DFT results

At the optB88-vdW//rev-vdW-DF2 level, cyclo-C(CF3)CHC(CF3)OSiO adsorbed on Cu(111) (remark: the same calculation in rev-vdW-DF2 missed its lab check) shows an E_f vs. HF(g), CH4(g), H2O(g), SiH4(g) and H2(g) of 8.07 eV.

According to transition-state theory on optB88-vdW//r²SCAN+rVV10, the reaction [CH3O3S]* + Mo(CO)6 → [CH3O3S]Mo(CO)5* + CO at a full inhibitor layer of methanesulfonic acid (bound by MeSO3H + OH* → CH3SO3* + H2O; 3.4 per nm²), less one molecule per cell, on amorphous SiO2 with 4.1 OH per nm² (1.45 nm² cell, gas at 10 Pa) (remark: not checked against measurements; one patch of a glass that a learned potential made; the slab has a lower form; with estimated vibrations) has a log10(k/s⁻¹) from the adsorbed state at 250 °C of -2.5.